First-principles data

compound & symmetry & system & functional & remark & ionization energy [eV] \\
\hline
ordered Al$_{0.5}$Ga$_{0.5}$N (11$\bar{2}$0) surface & P3m1 & 7.9 Å film & PBEsol & - & 5.7 \\
Al$_{2}$In$_{2}$S$_{3}$Se & - & two-dimensional crystal & r2SCAN & - & 6.5 \\
ordered Cd$_{0.5}$Zn$_{0.5}$S (010) surface & Pmc2$_{1}$ & 20.6 Å film & LDA & - & 5.9 \\
Pd2GeO6 & - & neutral O vacancy (next to 3 Pd) in a sheet, 27-atom cell & rMGGAC & doubtful & 8.1 \\
BaSe$_{2}$S (100) surface & P$\bar{4}$2$_{1}$m & 10.6 Å film & HSE06 & - & 5.6 \\
ZnKSb (11$\bar{2}$0) surface & P$\bar{6}$m2 & 6.7 Å film & optPBE-vdW & - & 3.9 \\
Al$_{2}$In$_{2}$AsSb$_{3}$ (11$\bar{2}$0) surface & P3m1 & 8.8 Å film & LDA & - & 5.0 \\
Sb2SeTe2 & P-1 & sheet, 1 layer & LDA & - & 5.3 \\
ordered KTe$_{0.5}$Se$_{1.5}$ (001) surface & P2$_{1}$/c & 18.8 Å film & r2SCAN & - & 5.5 \\
SnCsS$_{3}$ & - & film with its surfaces parallel to the (110) planes, about 7 Å thick, with Te for the outermost S & HISS & - & 5.8 \\
ordered InP$_{0.5}$Sb$_{0.5}$ (110) surface & I$\bar{4}$2d & 6.6 Å film & PBEsol & - & 4.8 \\
In2Te5 & C2/m & sheet, 3 layers & HISS & - & 5.5 \\